Simulation summary

Formula, Symmetry, Functional, Result
Li2Ba2US5, "C2/m, No. 12", r²SCAN, magnitude of the Ba quadrupole coupling constant 41.5 MHz; highest NQR transition frequency for Ba 21.8 MHz
LaNiPdSnSb, P4/nmm, r²SCAN, magnitude of the Ni quadrupole coupling constant 1.82 MHz; highest NQR transition frequency for Ni 0.908 MHz; zz component of the Pd electric-field-gradient tensor in its principal axis system -2.55 ×10²¹ V/m²; Pd-site field-gradient asymmetry parameter 0.00; magnitude of the Pd quadrupole coupling constant 40.6 MHz; highest NQR transition frequency for Pd 12.2 MHz